{"formula": "ZrSSe", "case": "isolated sheet", "xc": "DFT-LDA", "remark": "doubtful", "ionization potential (IP) [eV]": 5.86}
{"formula": "Sc4InAlN6", "sg": "C2/m", "case": "-1% uniaxial strain along [001]", "xc": "DFT (PBE)", "volume [Å^3/atom]": 11.2}
{"formula": "VTiO₄", "sg": "I4₁md", "case": "(001) biaxial strain, ε = +1.5%", "xc": "DFT (PBEsol)", "ε_⊥ (normal to the (001) plane) [%]": -1.083}
{"formula": "GeSi₂N₄", "sg": "Cc", "case": "(010) biaxial strain, ε = -0.5%", "xc": "PET-OMAD-S (machine-learned potential)", "E_strain [meV atom⁻¹]": 0.824, "mean in-plane normal stress in the tension-positive convention [GPa]": -2.533}
{"formula": "SnGeSe2", "sg": "R-3m", "xc": "DFT (PBEsol)", "volume [Å^3/atom]": 23.8}
{"formula": "Al₂SnCuS₅", "sg": "P3m1", "case": "lattice parameters set to CuGeAl₂S₅ values", "xc": "rev-vdW-DF2", "average distance from each atom to its closest neighbor [Å]": 2.430, "mean distance between the tin site and the 6 closest atoms [Å]": 2.744}
{"formula": "LaLi2Al3", "sg": "P6/mmm", "xc": "DFT (PBEsol)", "E_form [eV per atom]": -0.29}
{"formula": "ordered SnS₁.₅Se₀.₅", "sg": "Cm", "case": "at p = 1.5 GPa", "xc": "HSE06@PBE", "theoretical band gap [eV]": 1.35}